Calculated properties

- hexagonal ordered WSe$_{0.5}$S$_{1.5}$ in P-6m2, #187: r2SCAN+rVV10 average linear coefficient of thermal expansion (CTE) at 1000 K 7.7 ppm/K, average linear coefficient of thermal expansion (CTE) at 1300 K 7.8 ppm/K
- trigonal strontium aluminum germanide SrAl$_{2}$Ge$_{2}$ in P-3m1, #164: r2SCAN average linear coefficient of thermal expansion (CTE) at 100 K 7.4 ppm/K, average linear coefficient of thermal expansion (CTE) at 200 K 10.8 ppm/K, average linear coefficient of thermal expansion (CTE) at 300 K 11.8 ppm/K, average linear coefficient of thermal expansion (CTE) at 400 K 12.2 ppm/K, average linear coefficient of thermal expansion (CTE) at 500 K 12.4 ppm/K, average linear coefficient of thermal expansion (CTE) at 700 K 12.6 ppm/K